At the PBEsol ΔSCF on r2SCAN+rVV10 geometries level, a surface Zr atom (bonded to 6 O, and to N of the adsorbate; 1.5 Å below the adsorbate-free surface's top heavy atom; one of 2 alike) beside the adsorbed product of the step O-H* + Zr(NMe2)4 → O-Zr(NMe2)3* + HNMe2 on hydroxylated monoclinic ZrO2 (-111) facet with 4.5 μ-OH groups per nm² (adsorbate coverage of 0.75 per nm²) (remark: its lab check passed, but had no case like this; the product may have lower forms; less sure for a transition metal in a compound) shows a zirconium 3d5/2 core-electron binding energy shift (ΔCEBE) from the same level in the substrate of -0.09 eV.